Calculated properties

Crystal & Symmetry & System & Method & Remark & Result \\
\hline
MnFe$_{2}$MgN & P4/mmm & (001) biaxial strain, ε$_{∥}$ = +2%, ε$_{⊥}$ = 0 & DFT (PBEsol) & - & density of states within about 0.2 eV of the Fermi level 0.834 states/eV per atom; spin polarisation near the Fermi level -36.85 %; largest spin moment on one atom 1.616 μB; magnetocrystalline anisotropy (positive for an easy axis) -0.028 meV/atom; magnetocrystalline anisotropy per volume (positive for an easy axis) -0.396 MJ/m³; orbital moment of the most magnetic element 0.035 μB \\
ZnPd3 & P63/mmc & - & DFT (PBEsol) & - & density of states within about 0.2 eV of the Fermi level 1.079 states/eV per atom \\
ZrTiSSe$_{3}$ & Pm & - & DFT-LDA & - & density of states within about 0.2 eV of the Fermi level 0.157 states/eV per atom \\
CuNi2In & I-4m2 & on the lattice of PtNi2In & optB86b-vdW+SOC & - & density of states within about 0.2 eV of the Fermi level 0.649 states/eV per atom; largest spin moment on one atom 0.000 μB \\
CuGeSbSe & R3m & - & OFR2 & - & density of states within about 0.2 eV of the Fermi level 0.119 states/eV per atom \\
BaScB2O6 & R-3 & -1% uniaxial strain along [1-100] & DFT-LDA & - & density of states within about 0.2 eV of the Fermi level 0.492 states/eV per atom \\
CuInTe$_{2}$ & R3m & - & HSE06 hybrid DFT & - & density of states within about 0.2 eV of the Fermi level 0.022 states/eV per atom \\
Y$_{2}$ScIrIn$_{3}$Sn$_{2}$ & Amm2 & - & r2SCAN meta-GGA & - & density of states within about 0.2 eV of the Fermi level 0.273 states/eV per atom \\
Zr$_{3}$TiO & Pm$\bar{3}$m & - & r2SCAN meta-GGA & - & density of states within about 0.2 eV of the Fermi level 0.816 states/eV per atom \\
Cr$_{2}$N & P4$_{2}$/mnm & - & r2SCAN meta-GGA & - & density of states within about 0.2 eV of the Fermi level 1.114 states/eV per atom \\
YCo$_{2}$Mg$_{3}$ & P6/mmm & - & DFT (PBEsol) & - & density of states within about 0.2 eV of the Fermi level 0.975 states/eV per atom; spin polarisation near the Fermi level -50.91 %; shear modulus (Hill average) 36.24 GPa; Young's modulus (Hill average) 93.06 GPa; elastic constant C11 109.0 GPa; elastic constant C12 53.74 GPa \\
MnCo$_{2}$Tl$_{3}$ & P4/mmm & - & HISS & - & density of states within about 0.2 eV of the Fermi level 0.286 states/eV per atom; spin polarisation near the Fermi level 11.89 %; largest spin moment on one atom 4.772 μB \\
Zr$_{2}$Cu$_{3}$AgGe$_{4}$ & C222 & - & DFT-LDA & - & density of states within about 0.2 eV of the Fermi level 0.353 states/eV per atom \\
TiTe$_{3}$ & P4/mmm & (110) in-plane biaxial strain of +2% & BLYP & - & density of states within about 0.2 eV of the Fermi level 0.834 states/eV per atom; mean Fermi velocity 4.869 10⁵ m/s; spin polarisation near the Fermi level 56.41 %; largest spin moment on one atom 1.611 μB \\
TiPdAl & P6$_{3}$/mmc & - & DFT-LDA & - & density of states within about 0.2 eV of the Fermi level 0.712 states/eV per atom \\
CsNbCl$_{3}$ & P6$_{3}$/mmc & same cell size and shape as CsVCl$_{3}$ & PBEsol+SOC & doubtful: a missing or small moment may come from starting with too little spin, or none & density of states within about 0.2 eV of the Fermi level 1.463 states/eV per atom \\
MgFe$_{3}$O$_{4}$ & Pm$\bar{3}$m & ++− spin pattern & DFT (PBEsol) & - & density of states within about 0.2 eV of the Fermi level 1.232 states/eV per atom; spin polarisation near the Fermi level -7.93 %; largest spin moment on one atom 3.523 μB \\
Na2Li2TaO4 & C2/m & - & TASK & - & density of states within about 0.2 eV of the Fermi level 0.200 states/eV per atom \\
NbMoCu$_{3}$Al$_{3}$ & Pmm2 & -2.4% [001] uniaxial strain & HSE06 hybrid DFT & - & density of states within about 0.2 eV of the Fermi level 0.360 states/eV per atom \\
V$_{2}$Pb & I4/mmm & - & rSCAN & - & density of states within about 0.2 eV of the Fermi level 0.633 states/eV per atom; mean Fermi velocity 3.084 10⁵ m/s \\
Sn3S5Te & P3m1 & - & rev-vdW-DF2 & - & density of states within about 0.2 eV of the Fermi level 0.249 states/eV per atom \\
ordered LuTe$_{0.5}$S$_{0.5}$ & R$\bar{3}$m & - & r2SCAN meta-GGA & - & density of states within about 0.2 eV of the Fermi level 0.320 states/eV per atom; mean Fermi velocity 3.866 10⁵ m/s; shear modulus (Hill average) 38.14 GPa; Young's modulus (Hill average) 99.49 GPa; elastic constant C11 131.2 GPa; elastic constant C12 60.04 GPa \\
PtNO2F6 & Cmmm & -0.8% uniaxial strain along [010] & DFT-LDA & - & density of states within about 0.2 eV of the Fermi level 0.727 states/eV per atom; spin polarisation near the Fermi level -55.87 %; largest spin moment on one atom 0.418 μB \\
Ga$_{2}$Bi$_{2}$S$_{5}$ & P$\bar{3}$m1 & same cell size and shape as Ga$_{2}$Bi$_{2}$Se$_{5}$ & TM & doubtful & density of states within about 0.2 eV of the Fermi level 0.178 states/eV per atom \\